a-In-Zn-O (cation ratio In:Zn = 1:2), O atom (bonded to 2 In and 2 Zn; 2.43 Å from the defect) at an O vacancy (charge +2; the missing O was bonded to 3 In and 1 Zn; nearest metals In at 2.2 Å, Zn at 2.2 Å, In at 2.5 Å, In at 2.5 Å and Zn at 3.2 Å) by r²SCAN (remark: not checked against measurements; a learned potential made the glass; includes a lasting rearrangement of the glass; without the cell's charged background, about 0.2 eV higher per unit of positive charge; with the core hole its sign may differ) -> initial-state oxygen 1s core-electron binding energy minus its mean value in the film without defects 0.54 eV, ΔEB(O 1s, initial state) with respect to the same site in the defect-free cell 0.51 eV
a-In-Ga-O (cation ratio In:Ga = 1:5), O atom (bonded to 3 Ga; 2.35 Å from the defect) at an O vacancy holding one H (charge -1; as H on metal; the missing O was bonded to 1 In and 2 Ga; nearest metals Ga at 1.7 Å, In at 1.8 Å, Ga at 2.2 Å, Ga at 3.2 Å and Ga at 3.3 Å) by r²SCAN (remark: not checked against measurements; a learned potential made the glass; metals trap two of the electrons, and in HSE06 such forms are almost never as stable as charge +1; without the cell's charged background, about 0.2 eV higher per unit of positive charge; with the core hole its sign may differ) -> initial-state oxygen 1s core-electron binding energy minus its mean value in the film without defects -0.09 eV, ΔEB(O 1s, initial state) with respect to the same site in the defect-free cell -0.54 eV
amorphous multicomponent oxide with In, Ga and Zn cations in a mole ratio of 2:3:1, O atom (bonded to 2 In and 1 Zn; to 1 In, 2 Ga and 1 Zn without the defect; 2.55 Å from the defect) at an O vacancy (charge +2; the missing O was bonded to 2 Ga and 1 Zn; nearest metals Zn at 2.2 Å, In at 2.5 Å, Ga at 2.7 Å, Ga at 3.0 Å and Zn at 3.2 Å) by r²SCAN (remark: not checked against measurements; a learned potential made the glass; without the cell's charged background, about 0.2 eV higher per unit of positive charge; with the core hole its sign may differ) -> initial-state oxygen 1s core-electron binding energy minus its mean value in the film without defects -0.58 eV, ΔEB(O 1s, initial state) with respect to the same site in the defect-free cell -0.34 eV
amorphous Ga-Zn oxide (Ga:Zn = 1:5), O atom (bonded to 3 Ga; 2.80 Å from the defect) at an O vacancy holding two H (charge +2; as one H on metal and a hydroxyl; the missing O was bonded to 2 Ga and 1 Zn; nearest metals Ga at 1.7 Å, Zn at 2.0 Å, Ga at 2.9 Å, Zn at 3.0 Å and Ga at 3.3 Å) by r²SCAN (remark: not checked against measurements; a learned potential made the glass; without the cell's charged background, about 0.2 eV higher per unit of positive charge; with the core hole its sign may differ) -> initial-state oxygen 1s core-electron binding energy minus its mean value in the film without defects 0.93 eV, ΔEB(O 1s, initial state) with respect to the same site in the defect-free cell 0.60 eV
a-In-Zn-O (cation ratio In:Zn = 5:1), O atom (bonded to 2 In and 2 Zn; 3.31 Å from the defect) at an O vacancy (charge 0; the missing O was bonded to 2 In and 2 Zn; nearest metals In at 1.6 Å, Zn at 1.9 Å, In at 2.2 Å, Zn at 2.7 Å and In at 3.8 Å) by r²SCAN (remark: not checked against measurements; a learned potential made the glass; it may ionize in a larger cell; with the core hole its sign may differ) -> initial-state oxygen 1s core-electron binding energy minus its mean value in the film without defects 0.04 eV, ΔEB(O 1s, initial state) with respect to the same site in the defect-free cell 0.08 eV
amorphous multicomponent oxide with In, Ga and Zn cations in a mole ratio of 1:4:1, O atom (bonded to 1 In, 2 Ga and 1 Zn; to 1 In and 2 Ga without the defect; 2.96 Å from the defect) at an O vacancy holding one H (charge +1; as H on metal; the missing O was bonded to 2 Ga and 1 Zn; nearest metals Zn at 1.6 Å, Ga at 1.7 Å, Ga at 3.1 Å, Ga at 3.1 Å and Ga at 3.3 Å) by r²SCAN (remark: not checked against measurements; a learned potential made the glass; without the cell's charged background, about 0.2 eV higher per unit of positive charge; with the core hole its sign may differ) -> initial-state oxygen 1s core-electron binding energy minus its mean value in the film without defects -0.45 eV, ΔEB(O 1s, initial state) with respect to the same site in the defect-free cell -0.17 eV
amorphous In-Ga oxide (In:Ga = 3:1), O atom (bonded to 4 In; 3.66 Å from the defect) at an O vacancy holding two H (charge +2; as one H on metal and a hydroxyl; the missing O was bonded to 3 In and 1 Ga; nearest metals In at 2.1 Å, Ga at 2.2 Å, In at 2.2 Å, In at 2.5 Å and In at 3.4 Å) by r²SCAN (remark: not checked against measurements; a learned potential made the glass; without the cell's charged background, about 0.2 eV higher per unit of positive charge; with the core hole its sign may differ) -> initial-state oxygen 1s core-electron binding energy minus its mean value in the film without defects 0.05 eV, ΔEB(O 1s, initial state) with respect to the same site in the defect-free cell 0.14 eV
InGaZnO4 quenched into the amorphous state at 3 K ps⁻¹, O atom (of a hydroxyl; neighbours Zn at 2.10 Å (which has 4 O), In at 2.17 Å (5 O), In at 2.65 Å (6 O); H at 0.974 Å; 0.97 Å from the defect) at interstitial H (charge +1; as a hydroxyl; nearest metals Ga at 2.4 Å, Zn at 2.5 Å, In at 2.6 Å, In at 3.1 Å and Zn at 3.1 Å) by r²SCAN (remark: not checked against measurements; a learned potential made the glass; without the cell's charged background, about 0.2 eV higher per unit of positive charge; with the core hole its sign may differ) -> initial-state oxygen 1s core-electron binding energy minus its mean value in the film without defects 0.90 eV, ΔEB(O 1s, initial state) with respect to the same site in the defect-free cell 1.42 eV
a-In-Zn-O (cation ratio In:Zn = 2:1), O atom (bonded to 4 In; 3.16 Å from the defect) at interstitial H (charge -1; as H on metal; nearest metals In at 1.9 Å, In at 2.0 Å, In at 2.2 Å, In at 3.0 Å and Zn at 3.3 Å) by r²SCAN (remark: not checked against measurements; a learned potential made the glass; usually not the lowest form at this charge; includes a lasting rearrangement of the glass; without the cell's charged background, about 0.2 eV higher per unit of positive charge; with the core hole its sign may differ) -> initial-state oxygen 1s core-electron binding energy minus its mean value in the film without defects -0.34 eV, ΔEB(O 1s, initial state) with respect to the same site in the defect-free cell 0.14 eV
a-In-Ga-O (cation ratio In:Ga = 1:2), O atom (of a hydroxyl; neighbours In at 2.22 Å (which has 6 O), In at 2.24 Å (7 O), In at 2.35 Å (6 O); H at 0.984 Å; 0.98 Å from the defect) at interstitial H (charge +1; as a hydroxyl; nearest metals Ga at 2.4 Å, In at 2.6 Å, In at 2.7 Å, In at 2.9 Å and Ga at 3.1 Å) by r²SCAN (remark: not checked against measurements; a learned potential made the glass; without the cell's charged background, about 0.2 eV higher per unit of positive charge; with the core hole its sign may differ) -> initial-state oxygen 1s core-electron binding energy minus its mean value in the film without defects 0.43 eV, ΔEB(O 1s, initial state) with respect to the same site in the defect-free cell 0.71 eV
amorphous In-Ga-Zn oxide (In:Ga:Zn = 3:2:1), O atom (bonded to 2 In and 1 Ga; 3.97 Å from the defect) at an O vacancy (charge 0; the missing O was bonded to 1 In, 1 Ga and 1 Zn; nearest metals In at 1.8 Å, Ga at 2.5 Å, Zn at 2.6 Å, Zn at 2.7 Å and In at 3.3 Å) by r²SCAN (remark: not checked against measurements; a learned potential made the glass; it may ionize in a larger cell; with the core hole its sign may differ) -> initial-state oxygen 1s core-electron binding energy minus its mean value in the film without defects -0.46 eV, ΔEB(O 1s, initial state) with respect to the same site in the defect-free cell 0.06 eV
a-In-Zn-O (cation ratio In:Zn = 1:1), O atom (bonded to 2 In and 2 Zn; 2.82 Å from the defect) at an O vacancy holding one H (charge +1; as H on metal; the missing O was bonded to 3 In and 1 Zn; nearest metals Zn at 1.8 Å, In at 2.2 Å, In at 2.3 Å, In at 2.8 Å and In at 2.9 Å) by r²SCAN (remark: not checked against measurements; a learned potential made the glass; without the cell's charged background, about 0.2 eV higher per unit of positive charge; with the core hole its sign may differ) -> initial-state oxygen 1s core-electron binding energy minus its mean value in the film without defects 0.36 eV, ΔEB(O 1s, initial state) with respect to the same site in the defect-free cell 0.17 eV
amorphous multicomponent oxide with In, Ga and Zn cations in a mole ratio of 1:3:2, O atom (bonded to 2 Ga and 2 Zn; 2.51 Å from the defect) at an O vacancy (charge 0; the missing O was bonded to 1 In, 2 Ga and 1 Zn; nearest metals In at 1.6 Å, Ga at 2.0 Å, Zn at 2.1 Å, Ga at 2.2 Å and Zn at 3.6 Å) by r²SCAN (remark: not checked against measurements; a learned potential made the glass; with the core hole its sign may differ) -> initial-state oxygen 1s core-electron binding energy minus its mean value in the film without defects 0.43 eV, ΔEB(O 1s, initial state) with respect to the same site in the defect-free cell 0.42 eV
amorphous multicomponent oxide with In, Ga and Zn cations in a mole ratio of 1:2:1, O atom (bonded to 3 In and 1 Ga; 3.82 Å from the defect) at an O vacancy with one H 3.9 Å away (charge -1; as H on metal; the missing O was bonded to 2 Ga and 1 Zn; the metals nearest to the vacant site are Ga at 1.3 Å, Ga at 2.1 Å, In at 2.1 Å, Ga at 3.3 Å and Ga at 3.4 Å) by r²SCAN (remark: not checked against measurements; a learned potential made the glass; metals trap two of the electrons, and in HSE06 such forms are almost never as stable as charge +1; without the cell's charged background, about 0.2 eV higher per unit of positive charge; with the core hole its sign may differ) -> initial-state oxygen 1s core-electron binding energy minus its mean value in the film without defects 0.23 eV, ΔEB(O 1s, initial state) with respect to the same site in the defect-free cell 0.03 eV
a-In-Ga-O (cation ratio In:Ga = 2:1), O atom (bonded to 2 In and 2 Ga; 3.20 Å from the defect) at an O vacancy holding two H (charge 0; as two H on metals; the missing O was bonded to 2 In and 2 Ga; nearest metals In at 1.9 Å, Ga at 2.1 Å, In at 2.1 Å, Ga at 2.9 Å and Ga at 3.4 Å) by r²SCAN (remark: not checked against measurements; a learned potential made the glass; includes a lasting rearrangement of the glass; with the core hole its sign may differ) -> initial-state oxygen 1s core-electron binding energy minus its mean value in the film without defects 0.35 eV, ΔEB(O 1s, initial state) with respect to the same site in the defect-free cell 0.14 eV
amorphous In-Ga-Zn oxide (In:Ga:Zn = 2:1:2), O atom (bonded to 3 In and 1 Zn; 3.00 Å from the defect) at an O vacancy (charge +2; the missing O was bonded to 1 In, 1 Ga and 2 Zn; nearest metals Ga at 2.1 Å, Zn at 2.4 Å, In at 2.6 Å, Zn at 2.8 Å and In at 3.1 Å) by r²SCAN (remark: not checked against measurements; a learned potential made the glass; includes a lasting rearrangement of the glass; without the cell's charged background, about 0.2 eV higher per unit of positive charge; with the core hole its sign may differ) -> initial-state oxygen 1s core-electron binding energy minus its mean value in the film without defects -0.04 eV, ΔEB(O 1s, initial state) with respect to the same site in the defect-free cell 0.22 eV
amorphous In2O3, O atom (bonded to 4 In; 2.76 Å from the defect) at interstitial H (charge -1; as a hydroxyl; nearest metals In at 2.4 Å, In at 2.5 Å, In at 2.7 Å, In at 2.9 Å and In at 2.9 Å) by r²SCAN (remark: not checked against measurements; a learned potential made the glass; it may ionize in a larger cell; metals trap two of the electrons, and in HSE06 such forms are almost never as stable as charge +1; includes a lasting rearrangement of the glass; without the cell's charged background, about 0.2 eV higher per unit of positive charge; with the core hole its sign may differ) -> initial-state oxygen 1s core-electron binding energy minus its mean value in the film without defects 0.21 eV, ΔEB(O 1s, initial state) with respect to the same site in the defect-free cell 0.06 eV
amorphous In-Zn oxide (In:Zn = 1:5), O atom (bonded to 1 In and 3 Zn; 2.56 Å from the defect) at interstitial H (charge -1; as H on metal; nearest metals Zn at 1.7 Å, Zn at 1.7 Å, Zn at 2.6 Å, In at 2.6 Å and In at 3.3 Å) by r²SCAN (remark: not checked against measurements; a learned potential made the glass; usually not the lowest form at this charge; without the cell's charged background, about 0.2 eV higher per unit of positive charge; with the core hole its sign may differ) -> initial-state oxygen 1s core-electron binding energy minus its mean value in the film without defects 0.12 eV, ΔEB(O 1s, initial state) with respect to the same site in the defect-free cell -0.28 eV
amorphous multicomponent oxide with In, Ga and Zn cations in a mole ratio of 3:1:1, O atom (bonded to 2 In and 2 Zn; 2.52 Å from the defect) at an O vacancy with one H 2.2 Å away (charge -1; as H on metal; the missing O was bonded to 2 In and 1 Zn; the metals nearest to the vacant site are In at 1.6 Å, Zn at 1.7 Å, In at 2.4 Å, Ga at 3.3 Å and In at 3.5 Å) by r²SCAN (remark: not checked against measurements; a learned potential made the glass; it may ionize in a larger cell; metals trap two of the electrons, and in HSE06 such forms are almost never as stable as charge +1; without the cell's charged background, about 0.2 eV higher per unit of positive charge; with the core hole its sign may differ) -> initial-state oxygen 1s core-electron binding energy minus its mean value in the film without defects -0.35 eV, ΔEB(O 1s, initial state) with respect to the same site in the defect-free cell -0.24 eV
amorphous Ga2O3, O atom (bonded to 3 Ga; 2.48 Å from the defect) at an O vacancy holding one H (charge +1; as H on metal; the missing O was bonded to 3 Ga; nearest metals Ga at 1.9 Å, Ga at 2.1 Å, Ga at 2.1 Å, Ga at 3.0 Å and Ga at 3.2 Å) by r²SCAN (remark: not checked against measurements; a learned potential made the glass; without the cell's charged background, about 0.2 eV higher per unit of positive charge; with the core hole its sign may differ) -> initial-state oxygen 1s core-electron binding energy minus its mean value in the film without defects 0.45 eV, ΔEB(O 1s, initial state) with respect to the same site in the defect-free cell 0.42 eV
a-In-Ga-O (cation ratio In:Ga = 1:1), O atom (bonded to 3 Ga; 3.33 Å from the defect) at interstitial H (charge -1; as a hydroxyl; nearest metals Ga at 2.3 Å, Ga at 2.5 Å, In at 2.5 Å, In at 3.2 Å and In at 3.2 Å) by r²SCAN (remark: not checked against measurements; a learned potential made the glass; metals trap two of the electrons, and in HSE06 such forms are almost never as stable as charge +1; includes a lasting rearrangement of the glass; without the cell's charged background, about 0.2 eV higher per unit of positive charge; with the core hole its sign may differ) -> initial-state oxygen 1s core-electron binding energy minus its mean value in the film without defects 0.92 eV, ΔEB(O 1s, initial state) with respect to the same site in the defect-free cell 0.23 eV
a-Ga-Zn-O (cation ratio Ga:Zn = 1:1), O atom (bonded to 2 Ga and 1 Zn; 2.94 Å from the defect) at interstitial H (charge +1; as a hydroxyl; nearest metals Zn at 2.3 Å, Ga at 2.6 Å, Ga at 2.6 Å, Zn at 2.6 Å and Zn at 2.7 Å) by r²SCAN (remark: not checked against measurements; a learned potential made the glass; without the cell's charged background, about 0.2 eV higher per unit of positive charge; with the core hole its sign may differ) -> initial-state oxygen 1s core-electron binding energy minus its mean value in the film without defects 0.38 eV, ΔEB(O 1s, initial state) with respect to the same site in the defect-free cell 0.38 eV
amorphous In-Ga-Zn oxide (In:Ga:Zn = 2:1:3), O atom (neighbours Zn at 1.94 Å (which has 4 O), Ga at 2.01 Å (5 O), Zn at 2.12 Å (4 O), In at 2.33 Å (6 O); 3.14 Å from the defect) at an O vacancy (charge +2; the missing O was bonded to 2 Ga and 2 Zn; nearest metals Ga at 1.9 Å, Zn at 2.4 Å, Ga at 2.4 Å, Zn at 2.5 Å and Zn at 3.6 Å) by r²SCAN (remark: not checked against measurements; a learned potential made the glass; includes a lasting rearrangement of the glass; without the cell's charged background, about 0.2 eV higher per unit of positive charge; with the core hole its sign may differ) -> initial-state oxygen 1s core-electron binding energy minus its mean value in the film without defects 0.55 eV, ΔEB(O 1s, initial state) with respect to the same site in the defect-free cell 0.56 eV
amorphous In-Ga-Zn oxide (In:Ga:Zn = 2:1:1), O atom (bonded to 3 In; 2.99 Å from the defect) at an O vacancy holding two H (charge 0; as two H on metals; the missing O was bonded to 3 In; nearest metals In at 1.9 Å, In at 2.1 Å, In at 2.3 Å, In at 3.1 Å and Ga at 3.4 Å) by r²SCAN (remark: not checked against measurements; a learned potential made the glass; with the core hole its sign may differ) -> initial-state oxygen 1s core-electron binding energy minus its mean value in the film without defects 0.35 eV, ΔEB(O 1s, initial state) with respect to the same site in the defect-free cell 0.27 eV